- barium manganese gallium germanide (BaMnGa2Ge) (P2/m), lead substitutional on germanium (Pb_Ge), 1-in-6 replacement: r2SCAN+rVV10 (remark: doubtful: the run may have ended in a false, metastable or unconverged electronic or spin state) density of states within about 0.4 eV of the Fermi level 0.463 states/eV per atom, spin polarisation near the Fermi level 25.57 %, net spin moment of the cell 11.11 μB, largest spin moment on one atom 2.684 μB
- Pd-Au-Ag compound PdAu7Ag4 (P-1), neutral palladium-on-silver antisite (Pd_Ag) (next to 3 Ag, 8 Au and 1 Pd), 24-atom supercell: hybrid DFT (HSE06) density of states within about 0.4 eV of the Fermi level 0.238 states/eV per atom
- Ni-Cu-Al compound Ni2Cu4Al9 (P-3m1), neutral vacant copper site (Va_Cu) (next to 8 Al and 3 Cu), 45-atom supercell: DFT (LDA) density of states within about 0.4 eV of the Fermi level 0.230 states/eV per atom
- Ta-Zn compound TaZn7 (Fm-3m), indium substitutional on zinc (In_Zn) (next to 12 Zn), 1-in-28 replacement: DFT (r2SCAN) density of states within about 0.4 eV of the Fermi level 0.295 states/eV per atom
- Mg-Au-Zn compound MgAu6Zn5 (C2/m), neutral vacant zinc site (Va_Zn) (site 1 of 3), 24-atom supercell: r2SCAN+SOC (remark: doubtful) density of states within about 0.4 eV of the Fermi level 0.240 states/eV per atom
- strontium nickel tin silicide (Sr2Ni2SnSi3) (Cm): SOGGA11 density of states within about 0.4 eV of the Fermi level 0.449 states/eV per atom
- Ti-Sn compound Ti3Sn (Pm-3m), lutetium substitutional on tin (Lu_Sn), 1-in-8 replacement: PBEsol+SOC density of states within about 0.4 eV of the Fermi level 1.405 states/eV per atom
- yttrium indium sulfide (Y4InS2) (P21/m): hybrid DFT (HSE06) density of states within about 0.4 eV of the Fermi level 0.499 states/eV per atom
- Ti-Nb-Ga compound TiNb6Ga (Amm2), manganese substitutional on titanium (Mn_Ti), 1-in-4 replacement: hybrid DFT (HSE06) density of states within about 0.4 eV of the Fermi level 0.790 states/eV per atom
- Sc4CoPd2Zn (R-3m), neutral Co vacancy, 32-atom cell: DFT (r2SCAN) density of states within about 0.4 eV of the Fermi level 0.652 states/eV per atom
- BaCo2N2 (I4/mcm), O substituting for N, 1 in 12: DFT-PBEsol density of states within about 0.4 eV of the Fermi level 0.353 states/eV per atom
- Nb12InSb3 (Pmmm), neutral In-on-Nb antisite (site 5 of 5), 32-atom cell: DFT-PBEsol (remark: doubtful: the average over energy may be far from the value at the Fermi level itself, and can even change the other way) density of states within about 0.4 eV of the Fermi level 0.760 states/eV per atom
- AgIn6Au5Sn3 (P1), Bi substituting for In (site 1 of 6), 1 in 12: DFT (LDA) density of states within about 0.4 eV of the Fermi level 0.350 states/eV per atom
- Ta2CN (P-6m2): vdW-DF-cx density of states within about 0.4 eV of the Fermi level 0.506 states/eV per atom
- tantalum niobium molybdenum sulfide (Ta3NbMoS10) (R3m), neutral vacant sulfur site (Va_S) (site 6 of 10), 45-atom supercell: HSE12 density of states within about 0.4 eV of the Fermi level 0.361 states/eV per atom
- anti-CdCl2-type Y2C, neutral oxygen at an interstitial site (O_i), 36-atom supercell: DFT (r2SCAN) density of states within about 0.4 eV of the Fermi level 0.632 states/eV per atom
- Nb6FeSn2 (P31m), As substituting for Sn, 1 in 6: hybrid DFT (HSE06) density of states within about 0.4 eV of the Fermi level 0.475 states/eV per atom
- Ba-Sr-Ca compound BaSr4Ca (Amm2): DFT (r2SCAN) density of states within about 0.4 eV of the Fermi level 1.499 states/eV per atom, shear modulus (Hill average) 5.92 GPa, Young's modulus (Hill average) 15.17 GPa, highest zone-centre vibration of the computed cell 105.9 cm⁻¹, energy of mixing from Ba5Ca and Sr5Ca in the P-62m structure 4.692 meV/atom, Poisson's ratio (Hill average) 0.280
- Ta5CN4 (P-6m2): r2SCAN-L density of states within about 0.4 eV of the Fermi level 0.320 states/eV per atom
- niobium platinum silicide (NbPtSi) (Pnma), silver substitutional on platinum (Ag_Pt), 1-in-8 replacement: DFT-PBEsol density of states within about 0.4 eV of the Fermi level 0.553 states/eV per atom
- barium copper chromium arsenide (BaCuCrAs2) (I-4m2), neutral chromium-on-copper antisite (Cr_Cu), 25-atom supercell: r2SCAN+rVV10 density of states within about 0.4 eV of the Fermi level 0.398 states/eV per atom, spin polarisation near the Fermi level 96.56 %, net spin moment of the cell 20 μB, largest spin moment on one atom 3.371 μB
- Pd-Ni compound Pd4Ni5 (I4/mmm), neutral vacant palladium site (Va_Pd), 27-atom supercell: v2-sregTM density of states within about 0.4 eV of the Fermi level 1.086 states/eV per atom, spin polarisation near the Fermi level -64.07 %, net spin moment of the cell 15.79 μB, largest spin moment on one atom 0.905 μB
- zirconium boride (Zr3B4) (Immm), neutral hydrogen at an interstitial site (H_i), 35-atom supercell: DFT-PBEsol density of states within about 0.4 eV of the Fermi level 0.391 states/eV per atom
- Sr-Ca-Cu compound SrCa3Cu4 (P3m1), tantalum substitutional on calcium (Ta_Ca) (site 3 of 3), 1-in-12 replacement: r2SCAN+D3(BJ)-ATM density of states within about 0.4 eV of the Fermi level 0.652 states/eV per atom
- chromium silver sulfide (Cr2AgS4) (I41/amd): AM05 density of states within about 0.4 eV of the Fermi level 0.453 states/eV per atom, spin polarisation near the Fermi level 79.87 %, largest spin moment on one atom 2.723 μB
- D011 NiAl3, lead substitutional on aluminum (Pb_Al) (3-fold site), 1-in-24 replacement: DFT-PBEsol density of states within about 0.4 eV of the Fermi level 0.295 states/eV per atom
- Ba2Zn4Ga3Ge (C222), Hg substituting for Ga (5-fold site), 1 in 9: DFT (r2SCAN) density of states within about 0.4 eV of the Fermi level 0.421 states/eV per atom
- Mg3Y3IrCuZn (P3), neutral Ir-on-Mg antisite, 27-atom cell: hybrid DFT (HSE06) density of states within about 0.4 eV of the Fermi level 0.615 states/eV per atom
- lanthanum cobalt palladium carbide (La2CoPdC) (P4/mmm), zinc substitutional on palladium (Zn_Pd), 1-in-6 replacement: DFT (LDA) density of states within about 0.4 eV of the Fermi level 0.592 states/eV per atom
- barium nickel oxide (Ba3NiO5) (I4/mcm): r2SCAN+rVV10 density of states within about 0.4 eV of the Fermi level 0.443 states/eV per atom, spin polarisation near the Fermi level -65.01 %, largest spin moment on one atom 1.979 μB
- CdSnSeTe (R3m), neutral tellurium-on-selenium antisite (Te_Se), 28-atom supercell: r2SCAN+D3(BJ) density of states within about 0.4 eV of the Fermi level 0.127 states/eV per atom
- Hf-Co-Al compound HfCoAl (P31m), gallium substitutional on cobalt (Ga_Co) (9-fold site), 1-in-9 replacement: DFT-PBEsol density of states within about 0.4 eV of the Fermi level 0.628 states/eV per atom